First-principles data

Formula & Space group & System & Functional & Remark & Result & measured \\
\hline
Y3Pd5 & Cmcm & (110) surface & r2SCAN & - & surface formation energy 1.30 J/m2 & - \\
GaF3 & Cmcm & - & r2SCAN & - & enthalpy of formation -2.89 eV atom⁻¹ & GaF3 (hexagonal, R-3c): formation enthalpy = -3.0134 eV/atom \\
TlInS2 & R-3m, #166 & - & r2SCAN & - & bulk elastic modulus 54 GPa & - \\
CoSbO4 & I4_1md, #109 & - & r2SCAN+U & - & Young's modulus of elasticity 280 GPa & - \\
pyrochlore Cd2Ir2O7 & - & - & r2SCAN & - & shear modulus 86 GPa; Young's modulus of elasticity 225 GPa & - \\
Zn15Hf16RuO48 & P1, #1 & - & HSE06 & - & volume per atom 11.7 A^3/atom & - \\
Ca4Bi9CdSbO30 & P3, #143 & - & r2SCAN+rVV10 & - & bulk elastic modulus 100 GPa & - \\
Zr2S & Pnma, #62 & - & r2SCAN+rVV10 & - & bulk elastic modulus 139 GPa & - \\
Zn4TiGe2SiN8 & P2, #3 & gap: HSE06, wavelength: 589, thickness: 500 & r2SCAN & - & calculated Kane energy parameter of the lowest vertical band-to-band transition 2.18 eV & - \\
Pt11Ge6 & Amm2, #38 & - & PBEsol & - & bulk elastic modulus 197 GPa & - \\
ordered Zn2Be3Ge1.5Si3.5N10 & Pc, #7 & - & HSE06 & - & volume per atom 9.4 A^3/atom & - \\
MnCo3Si6 & P-3m1 & neutral Mn vacancy & r2SCAN & - & change in net spin moment caused by a single vacancy 0.00 μ_B & - \\
ScSb3Se6 & P2_1/c, #14 & - & r2SCAN+rVV10 & - & enthalpy of formation -0.69 eV atom⁻¹ & - \\
TcAl6 & Cmcm, #63 & - & r2SCAN & - & enthalpy of formation -0.28 eV atom⁻¹ & - \\
Bi13Te12Se4Cl8 & R-3m, #166 & - & r2SCAN+rVV10 & - & volume per atom 32.7 A^3/atom & - \\
Rb8Al8O15(O2) & P1, #1 & - & r2SCAN & - & density ρ 3.81 g/cc; signed distance to the hull of all other phases (positive above) 32 meV atom⁻¹; cohesive energy per atom 5.19 eV atom⁻¹ & - \\
LiScTe2(10-14) surface & R-3m, #166 & slab: large & the study of adsorption in HSE06+D4 (starting from r2SCAN+rVV10's structures) & - & adsorption energy E_ads of CO calculated using HSE06 with the D4 dispersion correction -0.74 eV & - \\
Li3NbS4(310) surface & I-43m, #217 & - & r2SCAN+rVV10 & - & surface formation energy 0.49 J/m2 & - \\
Zr6As5N2H2 & R-3m, #166 & - & r2SCAN+D4 & - & bulk elastic modulus 83 GPa & - \\
PbS & P-1, #2 & - & r2SCAN+rVV10 & - & bulk elastic modulus 40 GPa & PbS (Fm-3m): bulk modulus = 62.2 GPa (300 K) \\
SrReO4(001) surface & I4_1/a, #88 & - & r2SCAN & on (001), next to O, Re and Sr & activation barrier Ea for H2(ads) dissociation calculated with the r2SCAN functional 1.45 eV; r2SCAN H2(g) dissociative chemisorption barrier 1.35 eV; r2SCAN TS energy for H2 dissociation relative to the gas-phase molecule and clean surface 1.35 eV & - \\
SiC & Pnnm, #58 & - & a calculation of effective masses (r2SCAN on HSE06's structure, without spin-orbit coupling) & - & conduction-band density of states effective mass 0.59 m0; density of states effective mass of holes mdh 1.58 m0; mean hole effective mass mh* 1.14 m0; minimum CB to CB+1 separation ΔE_min around the CBM 0.51 eV; lightest principal electron mass 0.28 m0; heaviest principal electron mass 0.44 m0 & SiC (α, P63mc): hole mass = 1 m_e (weighted average), electron mass = 0.6 m_e (averaged effective mass) \\
Ca2Ni3O8 & C2/m, #12 & - & r2SCAN+U+rVV10 & - & magnetic moment per atom 0.00 Bohr magnetons per atom & - \\
RuGe8Te2 & P-3m1 & - & r2SCAN & - & volume per atom 23.8 A^3/atom & - \\